| compound | system | functional | remark | result |
|---|---|---|---|---|
| initially bare Al(111), then modified (added F: 4.8 per nm²) | recoil ejection of AlF from the surface, kick along the outward normal to the group AlF as a whole with ligands that it shared with its neighbours, which has 8 Al-Al and 1 F-Al bonds to the surface and whose Al lies 4.36 Å below the highest atom, 0.83 nm² cell at 0 K | r2SCAN+rVV10 on r2SCAN geometries | the same calculation in r2SCAN missed its lab check on differences between elements' cohesive energies | frozen-geometry removal energy E$_{rem}$ of neutral AlF 5.30 eV |
| gaseous Hdmamp | name: 1-dimethylamino-2-methyl-2-propanol | CCSD(T)//ωB97X-D3(BJ) | - | ionisation energy (vertical) 8.60 eV; adiabatic ionization energy 7.53 eV |
| baddeleyite (zirconium(IV) oxide) | N$_\text{O}$-C$_\text{O}$ pair, charge +2, spin 1/2, on the O site with 3 Zr at a mean 2.09 Å and the O site with 3 Zr at a mean 2.09 Å, about C1 symmetry, nucleus: Zr with 6 O at 2.04 to 2.29 Å and 1 C at 2.41 Å, 2.41 Å from the atom with the most spin | DD-PBE0 on HSE06 geometries | - | Voronoi spin population of the atom 0.053 electrons |
| transformation of H$_2$O$_2$ plus Hf(OH)$_3$(NH$_2$) into NH$_3$ plus Hf(OH)$_3$(OOH) under aqueous conditions | pure water as a continuum only, non-dissociated solutes at 1 mol/L | PBE0-D3(BJ)/SMD//B3LYP-D4 | checked against only a few measurements | reaction free energy at 25 °C -67.5 kJ/mol |